formula	theory	dTS(Al-H), breaking bond [angstrom]	modulus of the imaginary harmonic frequency of the transition structure on a rigid slab [cm-1]	net charge on the adsorbate at the saddle point (Bader partitioning) [e]	ΔZPE‡ (forward) [eV]
cleavage of AlH(CH3O)* into Al(CH3O)* + H* on a D0₂₃ ZrAl3(110) slab terminated by Al	rev-vdW-DF2	2.63	133	-1.20	-0.04